According to OFR2, orthorhombic Ag<sub>6</sub>InSb (space group #25) has a DOS within ~0.4 eV of E<sub>F</sub> of 0.282 states/eV per atom. At the HISS level, the tetragonal TiIn<sub>3</sub> (1 0 0) surface (space group #139) (8.3 Å thick) shows a DOS within ~0.2 eV of E<sub>F</sub> of 0.618 states/eV per atom. At the DFT (r2SCAN) level, a neutral Ag-on-In antisite (Ag<sub>In</sub>) (next to 3 Ag and 6 In) in trigonal Au<sub>3</sub>Ag<sub>3</sub>In<sub>2</sub> (space group #156) (32-atom supercell, elemental reference states) (remark: doubtful) shows a formation energy E<sub>f</sub> of -0.49 eV. At the PBEsol0 level, monoclinic Bi<sub>6</sub>Se<sub>4</sub>S<sub>2</sub>Te<sub>3</sub> (space group #8) shows a calculated energy band gap of 2.19 eV. At the DFT (r2SCAN) level, a Sn substitutional on As (Sn<sub>As</sub>) (site 1 of 2) in orthorhombic ordered GaAs<sub>0.75</sub>Sb<sub>0.25</sub> (space group #25) (substitution level 1/12) (remark: doubtful) shows a substitution energy of 1.43 eV. At the MACE-MPA-0 (machine-learned potential) level, rhombohedral ordered Ge<sub>3.5</sub>Si<sub>2.5</sub>C (space group #160) shows a C44 of 35.26 GPa, a VRH Poisson's ratio of 0.299 and a theoretical Vickers hardness (H<sub>v</sub>, empirical model) of 5.677 GPa. According to hybrid DFT (HSE06), tetragonal Nb<sub>3</sub>MoAl<sub>4</sub> (space group #107) has a mean atomic volume of 16.7 Å^3/atom. At the MS0 level, the rhombohedral CsRbAuCl (11-20) surface (space group #160) (14.4 Å thick) shows an E<sub>vac</sub> − E<sub>CBM</sub> of 1.61 eV. At the hybrid DFT (HSE06) level, the tetragonal Zr<sub>8</sub>Cu (1 0 0) surface (space group #139) (18.9 Å thick) (remark: doubtful: it includes the strain energy of another functional's geometry) shows a γ<sub>surf</sub> of 1.82 J m-2. At the DFT (r2SCAN) level, YLuCu2C2 (space group Fmmm) shows a mean nearest-neighbour (NN) distance of lutetium for a coordination number of 4 of 2.467 angstrom. According to DFT (r2SCAN), Cr3N (space group P6322) has a mean atomic volume of 10.0 Å^3/atom. At the PET-OMat-S (machine-learned potential) level, tetragonal NiAl<sub>2</sub>Ru<sub>2</sub> (space group #83) shows a Voigt–Reuss–Hill shear modulus of 96.42 GPa, a Hill-averaged Young's modulus of 247.7 GPa, a C11 of 314.2 GPa, a C12 of 110.4 GPa, a C13 of 152.7 GPa and a C33 of 263.6 GPa. According to DFT (PBEsol), monoclinic Ti<sub>2</sub>Mo<sub>6</sub>Al (space group #12) has a formation energy from the elements of -0.13 eV/atom. At the HISS level, the tetragonal HfCo<sub>4</sub>As<sub>2</sub> (1 0 0) surface (space group #136) (10.4 Å thick) shows a DOS within ~0.2 eV of E<sub>F</sub> of 0.100 states/eV per atom, a spin polarization P close to the Fermi level of 70.56 % and a maximum atom-resolved spin moment of 2.269 μB. At the DSH level, a Hf substitutional on Bi (Hf<sub>Bi</sub>) in monoclinic BiBO<sub>3</sub> (space group #14) (substitution level 1/8) (remark: doubtful) shows a calculated widest band gap in the vicinity of the Fermi level of 2.632 eV. At the r²SCAN+D3(BJ) level, an isolated sheet of monoclinic TaSn<sub>3</sub>S<sub>6</sub>Se<sub>2</sub> (space group #6) (1L) shows an average nearest-neighbor distance ⟨d<sub>NN</sub>⟩ of 2.539 angstrom, a thickness d from the bottommost to the topmost atom of 3.175 angstrom, a unit-cell parameter a of 3.620 angstrom and a b of 12.98 angstrom. According to DFT (r2SCAN), trigonal RbLiPdF<sub>6</sub> (space group #149) has a formation energy from the elements of -2.30 eV/atom. According to DFT (r2SCAN), a Cd substitutional on In (Cd<sub>In</sub>) in tetragonal SrHg<sub>2</sub>In<sub>2</sub> (space group #139) (substitution level 1/10) has a unit-cell parameter a of 4.637 angstrom, a lattice constant c of 12.71 angstrom, an average nearest-neighbor distance at the 8-coordinate dopant site of 3.077 angstrom and a lattice volume change on a per-atom basis of 0.000 %. According to DFT (r2SCAN), a film, in (110) orientation, of Ti<sub>2</sub>TaIr (around 9 angstroms thick, outermost iridium swapped out for nickel) has a WF of 4.28 eV. According to DFT (PBEsol), orthorhombic ordered EuMg<sub>0.5</sub>Zn<sub>0.5</sub>Al<sub>3</sub> (space group #21) has a mean atomic volume of 20.7 Å^3/atom. According to hybrid DFT (HSE06), a P substitutional on O (P<sub>O</sub>) (site 4 of 4) in monoclinic YScTa<sub>2</sub>O<sub>8</sub> (space group #5) (substitution level 1/16) has a calculated HOMO-LUMO energy gap ΔE<sub>HL</sub> of 1.537 eV, a M<sub>tot</sub> per cell of 1 μB and a maximum atom-resolved spin moment of 0.340 μB. According to DFT (r2SCAN), the tetragonal BaSn<sub>2</sub>Ge<sub>2</sub> (1 0 0) surface (space group #139) (9.8 Å thick) has an average nearest-neighbor distance ⟨d<sub>NN</sub>⟩ of 2.952 angstrom, a z<sub>max</sub> − z<sub>min</sub> of the slab's atomic positions of 7.253 angstrom and a minimum atomic pair distance r<sub>min</sub> of 2.699 angstrom. At the hybrid DFT (HSE06) level, Ti5GaSi2 (space group I4/mcm) shows a DOS within ~0.4 eV of E<sub>F</sub> of 0.793 states/eV per atom. At the PBEsol+DMFT level, an Al substitutional on Pt (Al<sub>Pt</sub>) (next to 8 Pt and 4 W) in tetragonal WPt<sub>6</sub>Ni (space group #123) (substitution level 1/24) shows a largest screened d-shell local moment in the paramagnetic phase of 0.785 μB and a largest unscreened (instantaneous) d-shell local moment of 1.043 μB.